First-principles data

| Formula | Symmetry | System | Functional | Remark | Result |
|---|---|---|---|---|---|
| CaTi2O4 | Cmcm | Te substituting for Ti, 1 in 12 | OFR2 | doubtful: it includes the strain energy of another functional's geometry | substitutional energy 6.25 eV |
| SnCd$_3$Se$_4$(100) | I$\bar{4}$2m | 9.4 Å thick layer | AM05 | doubtful: the gap is so narrow that the bands may be crossed or inverted | calculated min. direct gap 0.086 eV |